Calculated properties

Formula	System	Theory	Remark	Lowest segregation energy relative to the same kind of site in bulk NiAl (negative if bound) [eV]
Cl-on-Al substitutional defect at a CsCl-type NiAl Σ5 (210)[001] symmetric tilt CSL boundary	1.36 at/nm² of solute	r²SCAN	not checked against measurements	-2.09